the V9Ir(010) surface [#12] (slab thickness = 6.3 Å) was studied in r²SCAN+rVV10, where its surface energy equals 3.19 J/m2.
Within HISS+SOC, the MgHg2SeTe2(010) surface [#8] (slab thickness = 9.0 Å) (remark: doubtful: it includes the strain energy of another functional's geometry) is found to have a surface energy of 0.22 J/m2.
Within rev-vdW-DF2, the Ru2PtNiAl4(11-20) surface [#166] (slab thickness = 10.5 Å) (remark: doubtful: it includes the strain energy of another functional's geometry) is found to have a surface energy of 1.99 J/m2.
the Ir2Ni(101) surface [#139] (slab thickness = 10.4 Å) was studied in SevenNet-l3i5 (machine-learned potential), where its surface energy equals 2.37 J/m2.
Within HSE06 hybrid DFT, the (11-20) surface of Hg2Zn2S3Te [P3m1] (8.1 Å film) (remark: doubtful: it includes the strain energy of another functional's geometry) is found to have a surface energy of 0.06 J/m2.
the ScPdP(001) surface [#62] (slab thickness = 7.4 Å) was studied in MACE-MPA-0 (machine-learned potential), where its surface energy equals 1.60 J/m2.
Within DFT (PBEsol), the (11-20) surface of InGaP2 [R-3m] (6.0 Å film) is found to have a surface energy of 0.81 J/m2.
Within HSE06 hybrid DFT, the (100) surface of Cu5In [Cmmm] (5.7 Å film) (remark: doubtful: it includes the strain energy of another functional's geometry) is found to have a surface energy of 1.19 J/m2.
the V8Pt(101) surface [#139] (slab thickness = 11.4 Å) was studied in GAM (remark: doubtful: it includes the strain energy of another functional's geometry), where its surface energy equals 3.21 J/m2.
Within DFT (PBEsol), the (100) surface of LaPt3Sb [I4mm] (12.5 Å film) is found to have a surface energy of 1.16 J/m2.
the YHfN2(11-20) surface [#166] (slab thickness = 6.5 Å) was studied in r2SCAN meta-GGA, where its surface energy equals 2.57 J/m2.
the La2CrGa6(110) surface [#225] (slab thickness = 6.3 Å) was studied in r2SCAN meta-GGA (remark: not the ground state), where its surface energy equals 1.13 J/m2.
Within r2SCAN meta-GGA, the (100) surface of Sc2As [P4/nmm] (11.8 Å film) is found to have a surface energy of 1.25 J/m2.
Within r2SCAN meta-GGA, the Cu3Au-type Pt3Sn(111) surface (slab thickness = 4.6 Å) is found to have a surface energy of 1.38 J/m2.
Within HSE06 hybrid DFT, the HfPdSi(010) surface [#11] (slab thickness = 7.8 Å) (remark: doubtful: it includes the strain energy of another functional's geometry) is found to have a surface energy of 2.38 J/m2.
The (110) surface of Y4CTe2 [C2/m] (10.9 Å film) was studied in r2SCAN meta-GGA, where its surface energy equals 1.03 J/m2.